DFT results

According to DFT-HSE06, Sr$_2$RuAlO$_6$ [Fm$\bar{3}$m] (remark: not the ground state) has a calculated largest energy gap near the Fermi level of 1.807 eV, a calculated HOMO-LUMO gap of 1.807 eV and a maximum atom-resolved spin moment of 2.067 Bohr magnetons.